Relaxed structures from a DFT study of interstitial Cu at the threading screw (c-type) dislocation in GaN (P63mc)

They can include metastable forms and reference structures, such as a clean host or a free molecule. Learned potentials proposed many of the starting structures, and made any amorphous part.

The defect in the dipole's cell (CuGa336N336, net moment 1 μB), relaxed in r2SCAN:
673
Lattice="17.5781 -19.2567 2.5678 20.6375 19.2567 -2.5087 0 0 10.3674" pbc="T T T"
N 16.972 10.519 -1.359
N 15.388 13.277 -1.43
N 20.148 10.538 -1.251
N 23.315 10.564 -1.297
N 24.894 13.339 -1.284
N 18.564 13.287 -1.214
N 21.726 13.319 -1.165
N 20.124 16.075 -0.959
N 23.292 16.096 -0.989
Ga 13.751 8.684 -0.936
Ga 26.508 8.758 -0.857
Ga 15.349 11.433 -0.828
Ga 15.346 5.94 -0.668
Ga 24.917 5.994 -0.654
Ga 16.944 8.69 -0.697
Ga 23.327 8.729 -0.656
Ga 24.919 11.489 -0.719
Ga 20.139 8.706 -0.602
Ga 18.543 11.439 -0.636
Ga 21.731 11.466 -0.598
Ga 16.95 14.174 -0.612
Ga 18.544 5.955 -0.514
Ga 21.735 5.972 -0.508
Ga 20.13 14.203 -0.472
Ga 23.319 14.225 -0.507
Ga 16.956 3.209 -0.331
Ga 20.148 3.22 -0.28
Ga 23.33 3.239 -0.34
Ga 18.522 16.942 -0.262
N 4.244 3.237 -0.244
Ga 21.704 16.963 -0.228
Ga 12.196 0.464 0.021
Ga 15.387 0.468 -0.009
Ga 18.572 0.47 0.001
Ga 21.747 0.479 0.006
N 7.49 3.224 0.06
N 9.259 0.39 0.237
Ga 2.63 2.286 0.242
N 32.875 3.269 0.17
Ga 23.384 -2.269 0.361
Ga 5.823 2.284 0.358
Ga 34.489 2.263 0.448
Ga 13.826 -2.276 0.488
N 9.049 5.936 0.496
Ga 26.561 -2.259 0.564
N 31.245 5.985 0.557
Ga 31.287 2.269 0.719
N 10.617 8.681 0.678
Ga 24.977 -5.032 0.756
N 8.945 -3.133 0.787
N 10.737 3.205 0.804
N 29.609 3.232 0.774
N 29.66 8.746 0.78
N 7.428 -5.909 0.935
Ga 12.245 -5.008 0.924
Ga 10.633 -2.234 0.946
Ga 9.047 2.381 0.872
Ga 7.39 5.024 0.872
Ga 32.896 5.063 0.953
N 12.221 5.93 0.961
N 28.071 5.98 0.994
N 13.793 8.675 1.02
Ga 28.143 -5.046 1.135
N 31.405 -3.199 1.071
Ga 8.982 7.764 1.139
N 26.485 8.742 1.097
N 15.393 11.41 1.125
Ga 10.651 -7.747 1.17
N 24.899 11.502 1.235
N 5.811 -3.156 1.323
N 15.374 5.907 1.288
N 24.911 5.953 1.301
N 16.968 8.668 1.257
N 23.318 8.718 1.298
N 18.567 11.428 1.317
N 17.007 14.144 1.339
Ga 29.741 -7.81 1.414
Ga 9.062 -4.97 1.379
Ga 29.717 -2.296 1.412
N 13.801 3.129 1.432
N 26.518 3.164 1.369
Ga 10.581 5.015 1.384
Ga 29.721 5.047 1.41
N 18.557 5.922 1.441
N 21.737 5.939 1.447
N 20.146 8.689 1.352
N 21.73 11.473 1.355
N 23.31 14.254 1.447
Ga 7.474 -7.751 1.521
N 34.557 -3.214 1.461
Ga 12.163 7.771 1.521
N 20.144 14.225 1.482
Ga 31.332 -5.061 1.635
N 28.244 0.343 1.641
N 16.975 3.159 1.626
N 23.343 3.178 1.617
Ga 28.115 7.822 1.59
Ga 13.757 10.513 1.619
N 7.159 -0.366 1.669
N 20.159 3.173 1.676
Ga 26.522 10.577 1.737
N 18.554 16.978 1.696
N 21.715 17.002 1.727
Ga 5.873 -5.021 1.795
N 4.161 -0.388 1.811
N 32.936 -0.44 1.845
Ga 26.537 5.05 1.848
Ga 15.349 7.768 1.825
Ga 15.371 13.226 1.798
Ga 7.395 -2.246 1.896
N 1.024 -0.41 1.856
N 29.522 -0.364 1.949
N 36.083 -0.422 1.911
N 15.415 0.392 1.947
N 24.97 0.407 1.931
Ga 28.167 2.286 1.873
Ga 13.752 5.019 1.859
Ga 24.934 7.81 1.868
Ga 16.955 10.507 1.872
Ga 23.337 10.557 1.934
Ga 24.928 13.323 1.945
N 12.25 0.287 1.977
N 18.591 0.416 1.957
N 21.775 0.422 1.962
Ga 18.549 7.779 1.989
Ga 21.745 7.795 2.005
Ga 20.151 10.526 1.982
Ga 18.566 13.241 2.022
Ga 32.939 -2.361 2.077
Ga 12.229 2.216 2.052
Ga 16.953 5.034 2.09
Ga 23.345 5.054 2.093
Ga 21.739 13.295 2.065
Ga 4.246 -2.276 2.193
N 2.614 2.352 2.198
Ga 20.151 5.044 2.161
Ga 23.321 16.058 2.238
N 15.406 -16.019 2.342
N 18.609 -16.021 2.267
N 17.018 -2.335 2.279
N 20.208 -2.327 2.254
N 23.405 -2.331 2.32
Ga 8.803 0.345 2.314
Ga 15.383 2.285 2.313
Ga 24.954 2.307 2.281
N 5.8 2.38 2.308
Ga 20.136 16.032 2.269
N 13.838 -2.358 2.44
Ga 18.568 2.297 2.393
Ga 21.759 2.305 2.392
N 34.447 2.338 2.41
N 17.004 -13.282 2.532
N 20.209 -13.286 2.522
N 18.615 -5.068 2.486
N 21.807 -5.069 2.522
N 26.625 -2.383 2.541
N 18.609 -10.545 2.62
N 17.015 -7.803 2.644
N 20.211 -7.808 2.618
N 15.421 -5.073 2.595
Ga 31.351 0.398 2.59
Ga 2.598 0.462 2.596
Ga 5.713 0.475 2.591
N 13.811 -13.258 2.718
N 23.42 -13.3 2.692
N 21.812 -10.553 2.685
N 15.413 -10.533 2.716
N 23.407 -7.816 2.743
N 24.996 -5.075 2.711
Ga 17.007 -0.452 2.698
Ga 26.551 -0.466 2.693
Ga 20.184 -0.446 2.696
Ga 23.367 -0.44 2.714
Ga 34.503 0.433 2.669
Ga 37.658 0.449 2.67
Ga 17.02 -16.974 2.821
N 13.817 -7.802 2.819
Ga 13.846 -0.456 2.755
N 8.962 2.271 2.829
N 31.246 2.289 2.787
N 7.418 5.055 2.825
N 25.008 -10.574 2.906
N 12.233 -5.082 2.876
N 10.679 -2.417 2.906
N 32.846 5.071 2.901
N 12.207 -10.518 2.956
N 26.586 -7.846 3.009
Ga 18.616 -3.198 2.977
Ga 21.797 -3.195 3.002
Ga 4.197 3.21 2.984
Ga 18.607 -14.221 3.079
N 10.611 -7.757 3.127
N 28.163 -5.164 3.087
Ga 15.445 -3.203 3.073
Ga 10.716 -0.531 3.111
N 9.028 7.755 3.097
Ga 15.425 -14.219 3.171
Ga 21.789 -14.226 3.154
Ga 20.199 -11.468 3.249
Ga 17.03 -5.952 3.213
Ga 20.206 -5.953 3.18
Ga 24.979 -3.19 3.156
Ga 17.019 -11.464 3.263
Ga 18.614 -8.709 3.267
Ga 21.792 -8.715 3.32
Ga 23.379 -5.957 3.294
N 9.01 -4.982 3.339
N 29.836 -2.678 3.326
Ga 7.373 3.176 3.274
Ga 32.847 3.179 3.321
N 10.626 4.964 3.346
Ga 23.377 -11.481 3.401
Ga 13.839 -11.441 3.435
Ga 15.436 -8.703 3.366
N 29.782 -7.836 3.37
Ga 13.855 -5.961 3.401
Ga 12.303 -3.231 3.375
N 29.655 5.012 3.369
Ga 24.961 -8.739 3.524
N 7.433 -7.744 3.478
N 12.204 7.74 3.479
N 28.074 7.802 3.544
Ga 12.242 -8.685 3.603
Ga 26.524 -6.008 3.575
N 31.412 -5.136 3.582
Ga 28.113 -3.349 3.632
N 13.791 10.511 3.576
Ga 10.655 -11.445 3.737
Ga 10.655 -5.92 3.747
Ga 8.977 5.916 3.721
N 26.489 10.572 3.691
Ga 28.145 -8.738 3.844
N 5.843 -4.974 3.753
N 28.005 2.248 3.838
N 13.798 4.979 3.817
N 26.475 5.036 3.802
Ga 31.292 5.96 3.785
N 15.38 7.753 3.78
N 24.902 7.801 3.822
N 16.97 10.522 3.826
N 15.381 13.282 3.752
Ga 9.064 -8.678 3.933
N 7.426 -2.166 3.855
Ga 29.541 -0.91 3.876
N 18.558 7.771 3.942
Ga 10.571 8.684 3.907
N 20.146 10.541 3.934
N 23.317 10.56 3.887
N 24.895 13.333 3.9
Ga 29.742 -6.005 3.987
Ga 9.078 -3.156 3.992
N 33.06 -2.467 4.005
N 12.241 2.175 3.996
Ga 10.562 3.132 3.997
Ga 29.694 3.172 4.006
N 16.971 5.006 4.044
N 23.315 5.035 4.046
N 21.733 7.788 3.957
Ga 29.703 8.735 4.007
N 18.553 13.296 3.976
N 21.723 13.32 4.019
N 4.252 -2.229 4.148
N 20.146 5.022 4.114
Ga 7.477 -5.919 4.163
N 24.889 2.276 4.233
Ga 12.154 5.922 4.189
Ga 28.113 5.974 4.205
Ga 13.751 8.685 4.248
N 20.111 16.081 4.224
N 23.287 16.095 4.195
Ga 31.364 -3.335 4.31
N 15.385 2.245 4.267
N 18.563 2.263 4.347
N 21.735 2.272 4.345
Ga 26.521 8.736 4.322
N 31.315 -0.306 4.364
Ga 15.346 11.437 4.355
Ga 5.893 -3.17 4.548
N 2.639 0.502 4.549
N 5.843 0.536 4.523
Ga 15.346 5.941 4.515
Ga 24.929 5.984 4.528
Ga 16.943 8.692 4.486
Ga 23.332 8.725 4.527
Ga 24.923 11.481 4.463
N 20.157 -0.484 4.65
N 26.367 -0.512 4.649
N 34.496 0.477 4.623
N 37.67 0.492 4.626
Ga 26.52 3.248 4.592
Ga 20.139 8.707 4.583
Ga 18.539 11.444 4.551
Ga 21.732 11.466 4.586
Ga 16.933 14.185 4.584
Ga 34.58 -3.341 4.712
N 13.776 -0.505 4.711
N 16.977 -0.489 4.653
N 23.306 -0.486 4.666
Ga 13.744 3.195 4.655
Ga 18.545 5.956 4.669
Ga 21.739 5.972 4.676
Ga 20.125 14.207 4.712
Ga 23.318 14.223 4.676
N 17.001 -16.917 4.78
Ga 27.98 0.491 4.83
Ga 23.334 3.238 4.842
N 18.599 -3.225 4.932
Ga 33.061 -0.739 4.917
Ga 7.501 -0.401 4.908
N 4.24 3.238 4.941
Ga 16.956 3.209 4.852
Ga 20.149 3.221 4.903
Ga 18.504 16.951 4.92
N 18.6 -14.175 5.034
N 15.393 -3.226 5.029
N 21.799 -3.228 4.958
Ga 4.252 -0.448 5.045
Ga 21.697 16.964 4.957
N 15.403 -14.181 5.127
N 21.796 -14.17 5.107
N 20.209 -5.966 5.134
N 25 -3.237 5.117
Ga 1.053 -0.463 5.086
Ga 36.092 -0.481 5.14
N 10.46 -0.402 5.092
N 17.004 -11.44 5.216
N 20.204 -11.441 5.202
N 18.608 -8.702 5.22
N 17.005 -5.961 5.167
Ga 12.195 0.463 5.205
Ga 15.385 0.468 5.175
Ga 18.569 0.47 5.185
Ga 21.736 0.48 5.19
Ga 24.875 0.506 5.157
N 7.489 3.226 5.245
N 15.405 -8.695 5.319
N 21.809 -8.711 5.274
N 23.41 -5.976 5.251
N 12.165 -3.197 5.338
N 32.798 3.322 5.308
N 23.404 -11.458 5.355
N 13.804 -11.433 5.387
N 13.796 -5.952 5.357
N 9.258 0.39 5.421
Ga 2.624 2.288 5.425
Ga 18.597 -16.051 5.496
N 25.006 -8.736 5.48
N 26.599 -5.992 5.534
Ga 17.008 -2.28 5.509
Ga 20.194 -2.279 5.483
Ga 23.376 -2.27 5.546
Ga 5.821 2.285 5.542
Ga 15.413 -16.062 5.577
N 12.2 -8.688 5.559
N 28.203 -3.235 5.597
Ga 34.412 2.285 5.622
N 10.609 -11.452 5.695
N 10.59 -5.922 5.706
Ga 18.612 -5.031 5.716
Ga 13.825 -2.277 5.672
N 9.05 5.941 5.68
N 31.226 6.013 5.746
Ga 17.012 -13.299 5.761
Ga 20.191 -13.297 5.751
N 28.193 -8.746 5.802
Ga 20.204 -7.788 5.848
Ga 15.428 -5.03 5.825
Ga 21.795 -5.033 5.752
Ga 26.545 -2.257 5.75
Ga 13.837 -13.291 5.936
Ga 23.373 -13.309 5.92
Ga 15.428 -10.535 5.944
Ga 18.608 -10.542 5.851
Ga 21.79 -10.548 5.915
N 9.02 -8.686 5.889
Ga 17.021 -7.783 5.874
N 29.782 -5.982 5.946
Ga 24.971 -5.034 5.941
N 10.619 8.693 5.863
Ga 13.835 -7.778 6.05
Ga 23.386 -7.796 5.973
N 8.944 -3.137 5.971
Ga 30.901 0.385 6.021
N 10.736 3.207 5.987
N 29.516 3.34 5.965
N 29.65 8.759 5.963
Ga 24.974 -10.568 6.136
N 7.428 -5.915 6.119
Ga 12.243 -5.012 6.108
Ga 10.632 -2.236 6.13
Ga 9.046 2.383 6.056
Ga 7.391 5.027 6.056
Ga 32.905 5.12 6.118
N 12.221 5.935 6.145
Ga 12.24 -10.528 6.181
Ga 26.559 -7.81 6.243
N 28.019 6.03 6.157
N 13.793 8.686 6.203
Ga 28.131 -5.048 6.329
N 31.344 -3.192 6.25
Ga 31.265 2.667 6.334
Ga 8.985 7.77 6.323
N 26.468 8.761 6.276
N 15.39 11.434 6.308
Ga 10.65 -7.755 6.353
N 16.965 8.678 6.44
N 24.891 11.509 6.417
N 5.809 -3.158 6.507
N 26.485 3.189 6.547
N 15.373 5.912 6.472
N 24.896 5.965 6.483
N 20.139 8.699 6.535
N 23.31 8.724 6.48
N 18.555 11.453 6.503
N 21.724 11.479 6.538
N 16.979 14.213 6.534
Ga 29.737 -7.812 6.598
Ga 9.061 -4.974 6.562
N 13.8 3.131 6.616
Ga 10.582 5.018 6.568
Ga 29.659 5.148 6.604
N 18.553 5.927 6.624
N 21.73 5.945 6.63
N 23.305 14.257 6.63
Ga 7.476 -7.759 6.704
N 34.515 -3.196 6.669
Ga 29.663 -2.328 6.66
Ga 12.164 7.777 6.705
N 20.139 14.233 6.664
Ga 31.323 -5.058 6.807
N 28.143 0.369 6.791
N 16.974 3.161 6.809
N 23.331 3.185 6.799
Ga 28.094 7.854 6.774
Ga 13.757 10.526 6.803
N 7.157 -0.367 6.853
N 32.844 -0.425 6.905
N 20.155 3.176 6.859
Ga 26.514 10.589 6.921
N 18.557 16.993 6.871
N 21.712 17.002 6.911
Ga 5.873 -5.024 6.979
N 1.012 -0.408 7.041
N 4.156 -0.388 6.995
N 29.417 -0.352 7.024
Ga 13.752 5.022 7.043
Ga 26.519 5.071 7.037
Ga 15.348 7.774 7.008
Ga 15.365 13.252 6.987
Ga 7.393 -2.248 7.08
N 36.047 -0.406 7.098
N 15.414 0.394 7.131
N 18.59 0.417 7.141
N 21.772 0.424 7.147
N 24.963 0.418 7.12
Ga 28.121 2.323 7.075
Ga 24.925 7.819 7.052
Ga 16.95 10.519 7.056
Ga 23.331 10.563 7.117
Ga 24.924 13.328 7.128
N 12.25 0.288 7.16
Ga 12.229 2.218 7.235
Ga 18.545 7.784 7.172
Ga 21.738 7.801 7.188
Ga 20.141 10.539 7.164
Ga 18.546 13.276 7.202
Ga 21.732 13.3 7.248
Ga 32.88 -2.305 7.28
Ga 16.951 5.036 7.274
Ga 20.146 5.047 7.344
Ga 23.336 5.06 7.276
Ga 4.243 -2.277 7.376
N 20.211 -2.326 7.438
N 2.611 2.351 7.381
Ga 23.319 16.059 7.422
N 15.372 -16.029 7.537
N 18.597 -16.023 7.452
N 17.019 -2.334 7.463
N 23.412 -2.326 7.505
Ga 8.801 0.345 7.497
Ga 15.382 2.286 7.497
Ga 24.939 2.318 7.466
N 5.799 2.379 7.491
Ga 20.128 16.036 7.452
N 13.838 -2.357 7.623
Ga 18.566 2.298 7.576
Ga 21.753 2.307 7.576
N 34.412 2.371 7.588
N 17 -13.285 7.716
N 20.208 -13.286 7.706
N 18.617 -5.067 7.669
N 21.813 -5.066 7.707
N 26.645 -2.345 7.73
N 18.61 -10.546 7.804
N 17.018 -7.801 7.827
N 20.214 -7.807 7.802
N 15.422 -5.072 7.778
Ga 2.592 0.461 7.779
Ga 5.71 0.474 7.774
N 23.421 -13.295 7.876
N 13.817 -13.238 7.89
N 21.814 -10.55 7.869
N 15.416 -10.527 7.896
N 23.413 -7.808 7.928
N 25.01 -5.061 7.896
Ga 13.846 -0.455 7.938
Ga 17.007 -0.451 7.882
Ga 20.183 -0.446 7.88
Ga 23.367 -0.436 7.898
Ga 26.552 -0.439 7.898
Ga 34.446 0.441 7.852
Ga 37.642 0.452 7.857
Ga 17.001 -16.974 8.006
N 13.817 -7.8 8.002
N 8.962 2.271 8.013
N 7.419 5.055 8.009
N 25.014 -10.56 8.092
N 12.205 -10.511 8.138
N 12.233 -5.08 8.059
N 10.678 -2.416 8.09
Cu 31.797 0.929 8.099
N 32.88 5.184 8.073
N 26.603 -7.809 8.198
Ga 18.619 -3.198 8.16
Ga 21.804 -3.193 8.185
N 31.193 2.761 8.236
Ga 4.196 3.21 8.167
Ga 18.605 -14.221 8.262
Ga 21.789 -14.223 8.338
N 10.61 -7.753 8.309
N 28.207 -5.056 8.289
Ga 15.446 -3.202 8.256
Ga 25.002 -3.177 8.338
Ga 10.715 -0.53 8.294
N 9.03 7.757 8.28
Ga 15.418 -14.218 8.353
Ga 17.019 -11.464 8.445
Ga 20.201 -11.467 8.433
Ga 18.616 -8.708 8.45
Ga 17.032 -5.95 8.396
Ga 20.21 -5.951 8.363
Ga 15.439 -8.698 8.548
Ga 21.797 -8.711 8.504
Ga 23.391 -5.949 8.478
N 9.009 -4.98 8.522
Ga 7.373 3.176 8.457
N 10.626 4.965 8.529
Ga 23.382 -11.474 8.584
Ga 13.844 -11.425 8.615
N 29.786 -7.808 8.555
Ga 13.856 -5.958 8.584
Ga 12.303 -3.23 8.558
N 29.94 -2.409 8.615
Ga 32.946 3.35 8.609
N 29.599 5.152 8.554
Ga 24.974 -8.72 8.707
N 7.429 -7.737 8.661
N 12.205 7.741 8.662
N 28.054 7.849 8.729
Ga 12.242 -8.678 8.786
Ga 26.562 -5.956 8.756
N 31.416 -5.08 8.761
Ga 28.209 -3.212 8.847
N 13.794 10.511 8.759
Ga 10.651 -11.419 8.924
Ga 10.655 -5.916 8.93
N 5.841 -4.972 8.936
Ga 8.978 5.917 8.904
N 26.482 10.589 8.876
Ga 28.151 -8.723 9.029
N 7.426 -2.166 9.039
N 27.986 2.301 9.013
N 13.798 4.979 9
N 26.463 5.061 8.993
Ga 31.288 6.001 8.966
N 15.38 7.752 8.963
N 24.896 7.811 9.006
Ga 9.061 -8.668 9.117
Ga 29.874 -0.511 9.054
N 18.558 7.77 9.125
N 21.731 7.788 9.14
Ga 10.572 8.685 9.09
Ga 29.754 -5.973 9.172
Ga 9.078 -3.154 9.175
N 33.001 -2.245 9.231
N 12.242 2.176 9.179
Ga 10.563 3.133 9.18
Ga 29.601 3.333 9.207
N 16.971 5.006 9.228
N 23.31 5.037 9.229
Ga 29.698 8.753 9.191
Ga 7.475 -5.915 9.347
N 4.251 -2.23 9.332
N 20.144 5.022 9.297
N 24.883 2.282 9.419
Ga 12.154 5.922 9.372
Ga 28.081 6.034 9.407
Ga 31.396 -3.286 9.508
N 15.385 2.245 9.45
N 18.563 2.263 9.53
N 21.734 2.272 9.53
Ga 5.893 -3.169 9.732
N 2.642 0.502 9.731
N 5.844 0.535 9.706
N 16.98 -0.488 9.837
N 20.164 -0.483 9.834
N 34.519 0.491 9.819
N 37.678 0.495 9.809
Ga 13.744 3.195 9.839
Ga 26.506 3.259 9.777
Ga 34.53 -3.237 9.88
N 13.777 -0.504 9.894
N 23.325 -0.482 9.85
N 26.428 -0.487 9.858
N 31.361 0.519 9.949
N 16.995 -16.914 9.962
Ga 28.072 0.487 10.032
N 18.602 -3.223 10.115
N 21.805 -3.226 10.141
Ga 7.502 -0.401 10.091
N 18.602 -14.174 10.217
N 15.394 -3.224 10.212
Ga 32.918 -0.496 10.25
Ga 4.254 -0.448 10.228
N 15.406 -14.169 10.309
N 21.797 -14.17 10.291
N 17.009 -5.956 10.349
N 20.212 -5.964 10.317
N 25.012 -3.23 10.298
Ga 1.056 -0.463 10.268
Ga 36.094 -0.481 10.317
N 10.461 -0.401 10.274
Ga 24.901 0.506 10.337
N 17.008 -11.435 10.399
N 20.207 -11.44 10.386
N 18.61 -8.7 10.403
N 23.415 -5.973 10.434
N 23.407 -11.457 10.538
N 15.412 -8.681 10.501
N 21.812 -8.709 10.457
N 13.798 -5.946 10.54
N 12.167 -3.195 10.521
N 13.819 -11.393 10.569
Ga 18.596 -16.05 10.679
N 12.202 -8.673 10.742
N 25.01 -8.732 10.662
N 26.61 -5.981 10.712
Ga 17.011 -2.279 10.692
Ga 20.198 -2.278 10.666
Ga 15.415 -16.055 10.75
N 28.239 -3.211 10.789
Ga 17.018 -13.295 10.944
Ga 20.193 -13.297 10.935
N 10.61 -11.414 10.88
N 10.59 -5.916 10.889
Ga 18.615 -5.028 10.9
Ga 21.799 -5.032 10.935
Ga 18.612 -10.539 11.034
N 28.198 -8.742 10.986
Ga 20.206 -7.786 11.032
Ga 15.43 -5.027 11.009
Ga 23.374 -13.309 11.103
Ga 13.869 -13.235 11.131
Ga 15.441 -10.515 11.131
Ga 21.792 -10.547 11.098
N 9.019 -8.67 11.073
Ga 17.027 -7.776 11.059
N 29.797 -5.975 11.128
Ga 13.839 -7.77 11.233
Ga 23.388 -7.795 11.156
Ga 24.975 -10.567 11.318
Ga 12.246 -10.51 11.367
Ga 26.562 -7.806 11.422
